Calculated properties

Within PBE, ordered TiS1.5Te0.5 (P3m1, no. 156) is found to have a density of electronic states g(E) within roughly 0.2 eV on either side of the Fermi level of 0.623 states/eV per atom.
Ge3Si5 (P3m1) (-1.5% biaxial strain in the (0001) plane, other dimensions held) was studied in PBEsol, where its lowest zone-center optical phonon frequency (negative if imaginary) equals 60.05 cm-1.